Task: estimate the HSE06 result for near-interface oxygen vacancy in a-Al$_{2}$O$_{3}$/a-SiO$_{2}$ (3-coordinated site (all Al) in amorphous Al$_{2}$O$_{3}$, 4.4 Å away from interface 1) (remark: one site in one model; a metastable level; includes a wider rearrangement of the stack; not converged with the cell's size; a lower structure may be missing; this method missed its lab check).
Answer: ε(+2/+1) − E$_{VBM}$, a-Al$_{2}$O$_{3}$ 3.74 eV, E$_{c}$ − E(+2/+1), amorphous Al$_{2}$O$_{3}$ 1.70 eV, ε(+2/+1) − E$_{VBM}$, a-SiO$_{2}$ 4.26 eV and E$_{c}$ − E(+2/+1), amorphous SiO$_{2}$ 3.22 eV